Calculated properties

| Formula | Case | Method | Remark | Result |
|---|---|---|---|---|
| CH3C(CH2)NC(CH3)N* → CH3C(CH2)N* + CH3CN* on Cu(111) | - | r²SCAN+rVV10//rev-vdW-DF2 | the same calculation in rev-vdW-DF2 missed its lab check | energy barrier for the surface reaction from the adsorbed initial state 1.05 eV |
| an isolated pair of neutral Co and In atoms | lowest electronic state found, spin-unrestricted | scalar-relativistic PBE0 | unlike r2SCAN's | N↑ − N↓ at 0.3 Å separation 2; N↑ − N↓ at 1.2 Å separation 2 |
| bare (110) face of molybdenum | tricarbonyl(cycloheptatriene)molybdenum adsorbed on a full inhibitor layer of acetylacetone (enol) (bound by Hacac → C5H7O2* + ½ H2; 3.3 per nm²), less one molecule per cell,, simulation cell cross-section 1.54 nm² | r²SCAN+rVV10 | not checked against measurements | non-dissociative adsorption energy (negative if bound) -1.63 eV |
| NH* → H* + N* on Ru(10-11) | - | harmonic transition-state theory on optB88-vdW//rev-vdW-DF2 | the same calculation in rev-vdW-DF2 missed its lab check on barriers | log10(k1/s⁻¹), forward step, T = 200 °C 1.4; log10(k1/s⁻¹), forward step, T = 300 °C 3.5; log10(k1/s⁻¹), forward step, T = 400 °C 5.0; log10 of the site-normalized backward rate constant in s⁻¹ at unit coverages, 300 °C 2.4 |